Calculated properties

zinc-blende GaAs (F-43m, No. 216), nearest-neighbor Se_As–V_Ga pair, charge 0, spin 1, about Cs symmetry, nucleus: As with 4 Ga at 2.45 to 2.48 Å, 4.09 Å from the atom with the most spin, mean of 2 alike
functional: PBEsol on HSE06 geometries
remark: the ground state is unsure
quadrupole coupling constant e²qQ/h of ⁷⁵As: 10.1 MHz
site spin magnetisation (Voronoi-cell integration): 0.039 electrons

HfF4(-111), reaction Hf(acac)* + 3 F* → Hf vacancy + HfF3(acac)(g) at a top Hf atom (originally bonded to 6 F), surface area of 1.78 nm² per cell
functional: RPBE//r2SCAN+rVV10
remark: not checked against measurements
ΔE_des of the etch product: 1.08 eV

monoclinic GaAl7N8 (gallium aluminum nitride) (Cm, No. 8), Pd_i, chemically ordered alloy
functional: G0W0@r2SCAN + r2SCAN relaxation energies
remark: a lower state may be missing; less sure for a partly filled d or f shell; a charge may not be stable; an unsure finite-size correction; the host's gap may be too narrow; not converged with the cell's size; not checked against measurements
(4+/3+) charge transition level above the VBM: 0.01 eV

protolysis reaction MoF5(g) + (CH3)2NNH2(g) → Mo(CH3N(CH3)NH)F4(g) + HF(g)
functional: ωB97M-V//ωB97X-D3(BJ)
remark: this method missed its lab check on transition metals' reaction enthalpies
molar reaction enthalpy ΔrH at T = 298 K: -62.6 kJ mol⁻¹
ΔGr at 1 bar and 100 °C: -45.3 kJ mol⁻¹
ΔGr at 1 bar and 200 °C: -41.2 kJ mol⁻¹
ΔGr at 1 bar and 300 °C: -37.5 kJ mol⁻¹
ΔGr at 1 bar and 400 °C: -33.9 kJ mol⁻¹

amorphous Ga-Zn oxide (Ga:Zn = 5:1), Ga atom (with a share of the trapped electrons; neighbours O at 1.87, 1.89 and 1.95 Å; nearest metal Ga at 2.43 Å; 1.6 Å from the defect) at an O vacancy holding one H (charge -1; as H on metal; the missing O was bonded to 3 Ga and 1 Zn; nearest metals Ga at 1.6 Å, Ga at 1.7 Å, Ga at 2.3 Å, Zn at 2.6 Å and Ga at 3.4 Å)
functional: LAK on r2SCAN geometries
remark: such values missed their lab check; a learned potential made the glass; metals trap two of the electrons
quadrupole interaction constant C_Q of the ⁷¹Ga nucleus: 28.0 MHz
electric field gradient asymmetry parameter: 0.51

cubic ZrN (zirconium nitride) (Fm-3m, No. 225), fully relaxed (111)[1-10] shear deformation
functional: GGA-PBEsol
true shear stress at a shear strain of 21%: 29.8 GPa
true shear stress at a shear strain of 24.5%: 31.0 GPa
true shear stress at a shear strain of 28%: 30.9 GPa
true shear stress at a shear strain of 31.5%: 29.2 GPa

aqueous-phase scission of the tin–oxygen bond in Sn(OH)F2-OSn(OH)3 (a molecular model for SnO2) by the F⁻ ion, extra explicit H2O: 3, etchant: 1 mol/L, path: alternative to lowest found, mechanism: metal binds incoming group first
functional: ωB97M-V/C-PCM//B3LYP-D4
remark: this method missed its lab check; the metal has fewer neighbors than in many solids, so may react far more easily than its film; the metal may hold too few waters; ωB97M-V's barriers on metals are below measured ones; forms with a further bridge, which can be much lower, were left out
Gibbs free energy barrier at 25 °C (largest rise from the reactants or any preceding minimum): 71.6 kJ mol⁻¹

wurtzite AlN (P63mc, No. 186), nearest-neighbor Ca_Al–Li_Al pair, lowest formation energy configuration for each q
functional: DD-r2SCAN
remark: not checked against measurements
V_rel (q = 0): 13.7 Å³
formation energy sensitivity to equibiaxial tensile strain in the (001) plane for the defect with charge 0, ∂E_form/∂ε: -254 meV/%
strain sensitivity of the defect formation energy under [100] uniaxial tensile stress, signed minimum over orientations (q = 0): -165 meV/%
rate of change of the formation energy with uniaxial-stress tensile strain along [100], q = 0, highest value over orientations: 35 meV/%